DFT results

Crystal & Symmetry & Case & Theory & Remark & Result \\
\hline
wurtzite-stannite Cu$_2$HgSiSe$_4$ & - & Ga$_{Si}$ defect, 1 in every 4 substituted & DFT-HSE06 & - & calculated widest gap near the Fermi level 1.014 eV; calculated gap between filled and empty levels 0.000 eV \\
SrY4In5 & P4/mmm & (101) surface, 11.1 Å film & rev-vdW-DF2 & doubtful & density of states within about 0.2 eV of the Fermi level 0.903 states/eV per atom \\